Calculated properties

Calculations on IrNi2Si4 (R-3m) with vdW-DF-cx yield a computed VBM–CBM gap of 0.00 eV.